Computed values

compound & symmetry & case & functional & remark & result \\
\hline
Heusler MnNi$_{2}$Ge(110) & - & 6.2 Å slab & LDA & - & density of states within about 0.2 eV of the Fermi level 0.591 states/eV per atom; spin polarisation near the Fermi level -7.84 %; largest spin moment on one atom 4.166 μB \\
Cu3Se2 & P-421m & (100) surface, 9.4 Å film & r2SCAN+D3(BJ) & - & density of states within about 0.2 eV of the Fermi level 0.665 states/eV per atom \\
RhCo(11$\bar{2}$0) & R$\bar{3}$m, No. 166 & 7.9 Å slab & AM05 & - & density of states within about 0.2 eV of the Fermi level 1.566 states/eV per atom; spin polarisation near the Fermi level -24.84 %; largest spin moment on one atom 1.990 μB \\
Ta$_{2}$W$_{2}$Mo & Cm, No. 8 & - & r2SCAN+rVV10 & - & density of states within about 0.2 eV of the Fermi level 0.516 states/eV per atom \\
Hf$_{2}$Au & - & (001) surface slab, ca. 12 Å thick, outermost hafnium exchanged for zirconium & GGA-PBE & - & density of states within about 0.2 eV of the Fermi level 1.133 states/eV per atom \\
Au(111) & - & 4.7 Å slab & rSCAN & - & density of states within about 0.2 eV of the Fermi level 0.272 states/eV per atom \\
cubic ZrC(110) & - & 8.3 Å slab & PW91 & - & density of states within about 0.2 eV of the Fermi level 0.458 states/eV per atom \\
Ti$_{2}$Ag(001) & I4/mmm, No. 139 & 12.1 Å slab & WC & - & density of states within about 0.2 eV of the Fermi level 1.691 states/eV per atom \\
NaAlGe(100) & P4/nmm, No. 129 & 6.2 Å slab & r²SCAN & - & density of states within about 0.2 eV of the Fermi level 0.261 states/eV per atom \\
CsCl-type LiHg(110) & - & 11.5 Å slab & LDA & - & density of states within about 0.2 eV of the Fermi level 0.373 states/eV per atom \\
Ag(111) & - & 21.5 Å slab & SCC-DFTB (tight binding) & - & density of states within about 0.2 eV of the Fermi level 0.333 states/eV per atom \\
CoAg(11$\bar{2}$0) & R$\bar{3}$m, No. 166 & 4.1 Å slab & GGA-PBE & - & density of states within about 0.2 eV of the Fermi level 1.020 states/eV per atom; spin polarisation near the Fermi level -67.98 %; largest spin moment on one atom 1.932 μB \\
Ni$_{2}$GaAl$_{2}$ & P3m1, No. 156 & - & LDA & - & density of states within about 0.2 eV of the Fermi level 0.260 states/eV per atom; shear modulus (Hill average) 93.05 GPa; Young's modulus (Hill average) 233.2 GPa; elastic constant C11 274.0 GPa; elastic constant C12 104.8 GPa; elastic constant C13 78.82 GPa \\
Pt2GeSi & Pmc21 & - & GGA-PBEsol & - & density of states within about 0.2 eV of the Fermi level 0.236 states/eV per atom \\
ordered Hf$_{0.5}$Ti$_{0.5}$N(110) & P4/mmm, No. 123 & 4.4 Å slab & GGA-PBE & - & density of states within about 0.2 eV of the Fermi level 0.521 states/eV per atom \\
HfIrSi$_{2}$ & Pmn2$_{1}$, No. 31 & - & GGA-PBEsol & - & density of states within about 0.2 eV of the Fermi level 0.401 states/eV per atom \\
WTe2 & Pmn21 & sheet, 1 layer & optB88-vdW & - & density of states within about 0.2 eV of the Fermi level 0.163 states/eV per atom \\
SnCuO$_{2}$ & P4mm, No. 99 & - & rev-vdW-DF2+U & doubtful & density of states within about 0.2 eV of the Fermi level 0.419 states/eV per atom \\
Co(001) & Fm$\bar{3}$m, No. 225 & 6.9 Å slab & WC & - & density of states within about 0.2 eV of the Fermi level 1.207 states/eV per atom; spin polarisation near the Fermi level -73.87 %; largest spin moment on one atom 1.830 μB \\
PdTeSe & P21/c & (010) surface, 12.8 Å film & GGA-PBE & - & density of states within about 0.2 eV of the Fermi level 0.627 states/eV per atom \\
ZrN(10$\bar{1}$0) & P6$_{3}$/mmc, No. 194 & 8.2 Å slab & GGA-PBE & - & density of states within about 0.2 eV of the Fermi level 0.377 states/eV per atom \\
Ni & - & (111) surface slab, ca. 14 Å thick, outermost nickel exchanged for iron & LDA & doubtful & density of states within about 0.2 eV of the Fermi level 1.502 states/eV per atom; spin polarisation near the Fermi level -58.77 %; largest spin moment on one atom 2.092 μB \\
GaBSb$_{2}$ & R3m, No. 160 & - & MS2 & - & density of states within about 0.2 eV of the Fermi level 0.037 states/eV per atom \\
ZrTiSi4 & Pmmn & (010) surface, 3.6 Å film & PBE+rVV10L & - & density of states within about 0.2 eV of the Fermi level 0.441 states/eV per atom \\
HfTiGe2 & Amm2 & (010) surface, 5.7 Å film & LDA & - & density of states within about 0.2 eV of the Fermi level 0.876 states/eV per atom \\
VGaSb(0001) & P3$_{1}$12, No. 151 & 11.6 Å slab & GGA-PBEsol & - & density of states within about 0.2 eV of the Fermi level 0.810 states/eV per atom; spin polarisation near the Fermi level 3.65 %; largest spin moment on one atom 1.814 μB \\
GeO$_{2}$ & - & (001) surface slab, ca. 7 Å thick, outermost germanium exchanged for niobium & GGA-PBEsol & - & density of states within about 0.2 eV of the Fermi level 0.348 states/eV per atom \\
TiCoNiSi$_{6}$ & I4mm, No. 107 & - & GGA-PBE & - & density of states within about 0.2 eV of the Fermi level 0.351 states/eV per atom \\
Ni$_{3}$Ge$_{2}$(11$\bar{2}$0) & P$\bar{6}$m2, No. 187 & 7.7 Å slab & GGA-PBEsol & - & density of states within about 0.2 eV of the Fermi level 0.601 states/eV per atom \\
L12 HfAl$_{3}$(111) & Pm$\bar{3}$m, No. 221 & 11.7 Å slab & GGA-PBEsol & - & density of states within about 0.2 eV of the Fermi level 0.316 states/eV per atom \\
α-SnO & P4/nmm & sheet, 5 layers & LDA & - & density of states within about 0.2 eV of the Fermi level 0.035 states/eV per atom \\
Ni2AuSn & Cmcm & (001) surface, 4.3 Å film & GGA-PBEsol & - & density of states within about 0.2 eV of the Fermi level 0.747 states/eV per atom \\